{"compound": "hexagonal VIrCo", "space_group": "P6_3/mmc", "system": "biaxially strained by +0.75% in the (0001) plane", "method": "GGA-PBEsol", "density of states within about 0.2 eV of the Fermi energy [states/eV per atom]": 0.707, "strain energy per atom [meV per atom]": 2.826, "mean in-plane stress (negative in compression) [GPa]": 4.886}
{"compound": "Al4PAs3", "space_group": "Amm2", "system": "at 2 GPa", "method": "r²SCAN", "lowest zone-center optical phonon frequency (negative if imaginary) [cm^-1]": 77.32, "average κL at 300 K [W m⁻¹ K⁻¹]": 62.40, "mean phonon thermal conductivity κph at 300 K, excluding phonon-isotope scattering [W m⁻¹ K⁻¹]": 62.40}
{"compound": "Nb5In3", "space_group": "Cmmm", "method": "r²SCAN", "volume per atom [Å³ per atom]": 19.1}
{"compound": "rhombohedral Ag2In", "space_group": "R3m", "method": "GGA-PBEsol", "ΔHf [eV/atom]": 0.02}
{"compound": "BaAu2BAs", "space_group": "I4mm", "method": "HSEsol", "volume per atom [Å³ per atom]": 23.1}
{"compound": "Ba2AlO3Cl", "space_group": "P4/nmm", "method": "GGA-PBEsol", "hole effective mass (harmonic mean over directions) [m₀]": 1.574, "shear modulus (VRH average) [GPa]": 38.58, "isotropic Young's modulus in the Voigt–Reuss–Hill (VRH) scheme [GPa]": 96.61, "stiffness matrix element C11 [GPa]": 130.1, "stiffness matrix element C12 [GPa]": 87.14}
{"compound": "NbMo2Rh", "space_group": "Ama2", "method": "r²SCAN", "density of states within about 0.2 eV of the Fermi energy [states/eV per atom]": 1.108}
{"compound": "hexagonal Sc2AsTe", "space_group": "P6_3/mmc", "method": "rev-vdW-DF2", "density of states within about 0.2 eV of the Fermi energy [states/eV per atom]": 0.552}